Crystal  Case  Theory  Remark  Result
bare 4H-SiC(11-20)  etch step CH3F(g) → CH3 (on 1 Si) + F (on 1 Si) (CH3F breaking its C-F bond), 1.07 nm² cell  rev-vdW-DF2//r2SCAN+rVV10  not checked against measurements; its electronic state is in doubt  reaction energy (from the separated reactants to the product) -2.81 eV
splitting of surface-bound SiHF3 into surface-bound SiHF2 and one fluorine adatom on the silicon/titanium-terminated (131) face of C54 TiSi2 (a-axis shortest, c-axis longest)  -  RPBE//rev-vdW-DF2  not checked against measurements  reaction energy (each species adsorbed separately) -0.91 eV